DFT results

Q: What does DFT-r2SCAN give for the neutral O_i defect in H6Cu3NiO6Cl2 (space group R-3m, #166) (36-atom cell)?
A: The max. displacement of host atoms is 0.288 angstrom.

Q: What does DFT-PBEsol give for Ni2Pt3Co3(100) (space group Immm, #71) (3.6 Å film)?
A: The DOS within ~0.2 eV of EF is 1.535 states/eV per atom, the spin polarisation of the electronic states near the Fermi level is -68.17 % and the maximum site-projected spin moment is 2.043 μ_B.

Task: estimate the DFT-r2SCAN result for Co4LaCaP4(101) (space group P4/mmm, #123) (10.6 Å film).
Answer: mean distance to the closest neighbouring atom 2.318 angstrom, distance between the top and bottom atomic planes of the slab 9.904 angstrom and minimum distance between any two atoms 2.085 angstrom

Q: What does DFT-r2SCAN give for the neutral V_Cd defect (site 4 of 4) in ordered Cd0.5Zn0.5Te (space group P1, #1) (32-atom cell, from the pure elements)?
A: The E_f is 2.79 eV.

Q: What does DFT-PBEsol give for the (11-20) surface of PtAg3 (space group R-3m) (8.4 Å film) (remark: doubtful)?
A: The DOS within ~0.2 eV of EF is 0.410 states/eV per atom.

Q: What does r2SCAN+D3(BJ) give for Sn2TaS3Se3 (space group Cm, #8)?
A: The average distance from Se to its 3 nearest neighbors is 2.672 angstrom.

Q: What does DFT (LDA) give for ordered Hg0.25Zn0.75S(11-20) (space group P3m1, #156) (9.6 Å film)?
A: The ionization energy is 5.93 eV.

Q: What does DFT (LDA) give for IrCs2ClBr5 (space group I4mm, #107)?
A: The DOS within ~0.4 eV of EF is 0.786 states/eV per atom, the spin polarisation of the electronic states near the Fermi level is -20.29 % and the maximum site-projected spin moment is 0.514 μ_B.

Q: What does DFT-HSE06 give for ZnBa2O2Cl2 (space group C2/m, #12)?
A: The calculated largest Eg near the Fermi energy is 5.455 eV and the calculated occupied-unoccupied gap is 5.455 eV.

Q: What does rev-vdW-DF2 give for I substituting for Te (next to 2 Bi, 3 In and 1 Sb) in In2BiSbTe4 (space group P2/m) (1 in 16) (remark: doubtful: it includes the strain energy of another functional's geometry)?
A: The ΔE_sub is -0.14 eV.

Q: What does DFT-PBEsol give for the Ga_Cu defect in SnCu3 (space group P6_3/mmc, #194) (1 in 18)?
A: The DOS within ~0.4 eV of EF is 0.247 states/eV per atom.

Task: estimate the r2SCAN+SOC result for the Zr_Ca defect (20-fold site) in Au7Pd2Ca3 (space group C2/m, #12) (1 in 9) (remark: doubtful: it includes the strain energy of another functional's geometry).
Answer: ΔE_sub 1.94 eV

Q: What does r2SCAN+rVV10 give for Al substituting for Mn (site 2 of 2) in Rb2Mn3O4 (space group P-1) (1 in 12) (remark: not the ground state)?
A: The ΔE_sub is -2.40 eV.

Task: estimate the PET-MAD-S 1.6 (machine-learned potential) result for a neutral S vacancy (next to 6 Pb) in Pb4SnS4Se (space group C2/m) (30-atom cell, from the pure elements).
Answer: E_f 2.75 eV

Q: What does OFR2 give for the neutral Mg_Ga defect in GaPt2Mg (space group P6_3/mmc, #194) (32-atom cell, from the pure elements) (remark: doubtful: it includes the strain energy of another functional's geometry)?
A: The E_f is 0.15 eV.

Task: estimate the DFT-r2SCAN result for Y8GaP3Se4 (space group R-3m).
Answer: DOS within ~0.4 eV of EF 0.270 states/eV per atom